DFT results

| crystal | space group | system | functional | remark | result |
|---|---|---|---|---|---|
| α-beryllia | - | B–H complex (B_Be–Hᵢ), ground-state structure at each charge state q | HSE | not checked against measurements | (0/2−) level relative to the valence band maximum 7.63 eV; dε(0/-2)/dP, referenced to the VBM 37 meV/GPa; pressure derivative of the (0/-2) level depth below the conduction-band minimum 13 meV/GPa |
| 4H-silicon carbide | - | F–Mg complex (F_C–Mg_Si), ground-state structure at each charge state q | r²SCAN | its two charges lie on unlike sites or axes; not checked against measurements | (+/−) level relative to the valence band maximum 1.49 eV; dε(+1/-1)/dP, referenced to the VBM 4 meV/GPa; pressure derivative of the (+1/-1) level depth below the conduction-band minimum -2 meV/GPa |
| sinoite (disilicon dinitride oxide) | - | Si-site vanadium, total magnetic moment 1 μB for q = 0 and 2 μB for q = -1 | HSE | - | (0/−) level relative to the valence band maximum 3.29 eV; (0/−) level's depth below the conduction band minimum 3.31 eV |
| beta-silicon nitride | - | C–Ti complex (C_Si–Ti_Si), spin-polarized, total moment 0 μB at charge state -2 and 1 μB at charge state -3, not the lowest-energy structure but a metastable one at charge state -2 | HISS | it has rearranged away from the named sites; this method missed its lab check | (2−/3−) level relative to the valence band maximum 4.61 eV; (2−/3−) level's depth below the conduction band minimum 2.01 eV |
| zinc blende GeSi | F4̄3m | P–vacancy complex (P_Ge–V_Ge), ordered alloy, total magnetic moment 1 μB for q = 0 and 0 μB for q = -1 | HISS | the same atoms are lower as another defect; it has rearranged away from the named sites; this method missed its lab check | (0/−) level relative to the valence band maximum 0.82 eV; (0/−) level's depth below the conduction band minimum 0.53 eV |
| cubic Al₈As₇Sb | F4̄3m | Al-site Cr, ordered alloy, 16e site, 3 As + 1 Sb neighbours at a mean 2.49 Å | r2SCAN with HSE06 band edges | less sure for a partly filled d or f shell; this method missed its lab check | (+/0) level relative to the valence band maximum 0.45 eV; (+/0) level's depth below the conduction band minimum 1.21 eV; (0/−) level relative to the valence band maximum 1.17 eV; (0/−) level's depth below the conduction band minimum 0.48 eV |
| ferroelectric orthorhombic hafnia | - | Sr–Ta complex (Sr_Hf–Ta_Hf), ground-state structure at each charge state q | r²SCAN | not checked against measurements | (−/2−) level relative to the valence band maximum 4.25 eV; dε(-1/-2)/dP, referenced to the VBM 16 meV/GPa; pressure derivative of the (-1/-2) level depth below the conduction-band minimum -5 meV/GPa |
| cubic boron nitride | - | B-site C, total magnetic moment 1 μB for q = 0 and 0 μB for q = -1 | r²SCAN | one charge is never the lowest (negative U); this method missed its lab check | (0/−) level relative to the valence band maximum 4.53 eV; (0/−) level's depth below the conduction band minimum 0.47 eV |
| rhombohedral PZT 50/50 (Pb₂ZrTiO₆) | R3m | Pb-site vanadium, 3a site, CN = 9 (O), d_avg = 2.77 Å | DD-RSH-CAM | less sure for a partly filled d or f shell; a charge may not be stable; this method missed its lab check | (3+/+) level relative to the valence band maximum 1.70 eV; (3+/+) level's depth below the conduction band minimum 2.71 eV; (+/0) level relative to the valence band maximum 2.57 eV; (+/0) level's depth below the conduction band minimum 1.85 eV |
| hexagonal gallium(III) nitride | - | Fe–vacancy complex (Fe_Ga–V_Ga), total magnetic moment 5 μB for q = -1 and 6 μB for q = -2 | r²SCAN | may be a broken-symmetry spin state; the spin is unsure; this method missed its lab check | (−/2−) level relative to the valence band maximum 1.53 eV; (−/2−) level's depth below the conduction band minimum 0.83 eV |
| luzonite-type AlAs₄Ga₃ | - | Cr at an interstitial site, atomically ordered alloy | DD-RSH-CAM | a lower state may be missing; a less sure level; may be too deep; less sure for a partly filled d or f shell; this method missed its lab check | (+/0) level relative to the valence band maximum 1.80 eV; (+/0) level's depth below the conduction band minimum 0.09 eV |
| an extra Sb atom in amorphous sp²-bonded BN | - | mean over cells' lowest sites | r²SCAN | not checked against measurements; the glass is a bond-switching model; the guest binds to a flaw of the glass in some cells | (2+/+) level relative to the valence band maximum 0.34 eV; (+/0) level relative to the valence band maximum 0.46 eV |
| anatase titania | - | Ti-site Ni, total magnetic moment 0 μB for q = 0 and 1 μB for q = -1 | HISS | the same atoms are lower as another defect; this method missed its lab check | (0/−) level relative to the valence band maximum 1.29 eV; (0/−) level's depth below the conduction band minimum 3.17 eV |
| an adatom of Al on free-standing monolayer SnS (puckered) | - | - | HSE | one charge is never the lowest in HSE06 (negative U); such values missed their lab check | (+/0) level relative to the valence band maximum 1.67 eV; (+/0) level's depth below the conduction band minimum 0.56 eV; (+1/0) transition level referenced to vacuum -3.54 eV; (0/−) level relative to the valence band maximum 1.59 eV; (0/−) level's depth below the conduction band minimum 0.65 eV; (0/-1) transition level referenced to vacuum -3.63 eV |
| germanium-I | - | S–vacancy complex (S_Ge–V_Ge), total magnetic moment 1 μB for q = -1 and 0 μB for q = -2 | HISS | this method missed its lab check | (−/2−) level relative to the valence band maximum 0.66 eV; (−/2−) level's depth below the conduction band minimum 0.40 eV |
| orthorhombic silicon carbodiimide nitride (Si₂CN₄) | Aea2 | Si-site Nb | HSE | less sure for a partly filled d or f shell; the host's gap may be too narrow; this method missed its lab check | (+/0) level relative to the valence band maximum 2.65 eV; (+/0) level's depth below the conduction band minimum 3.13 eV; (0/−) level relative to the valence band maximum 4.04 eV; (0/−) level's depth below the conduction band minimum 1.74 eV |